oxygen vacancy with incorporated nitrogen near the interface between amorphous SiO2 and the amorphous InGaZnO4 beneath it, 3.1 angstroms inside the InGaZnO4 (amorphous) from interface 2
functional: TASK
remark: one site in one model; shallow levels aren't counted; the passivant doesn't stay bonded at the defect; includes a wider rearrangement of the stack; a more oxidized form may be more stable; its depth differs with its charge
stable charge with the Fermi level at the VBM of amorphous InGaZnO4: 5 e
stable charge with the Fermi level at the CBM of amorphous InGaZnO4: -1 e